We ran HSE06 (partly with r2SCAN force constants) + T-matrix and Boltzmann transport on interstitial Fe in β-Si3N4 [P63/m] (charge +1, 3 unpaired electrons, no free-carrier scattering, 1e20 defects/cm³, averaged over directions) (remark: the same calculation in r2SCAN missed its lab check on dopants that give free carriers; the defect's scattering is probably a little low; leaves out scattering by the defect's spin or reorientation; this method makes the pure crystal's conductivity far too high) and found that its lattice thermal conductivity κL at room temperature with the defect modeled as a massless force-constant perturbation is 181 W/m·K. We ran a collision-limit estimate on ωB97M(2)//PBE0-D3(BJ) on the gas-phase reaction [Ga(NEt2)3]2 → 2 Ga(NEt2)3 (remark: not checked against measurements) and found that its upper bound on log10(k∞/s⁻¹) at 200 °C is 5.9, its upper bound on log10(k∞/s⁻¹) at 300 °C is 8.6 and its upper bound on log10(k∞/s⁻¹) at 400 °C is 10.5.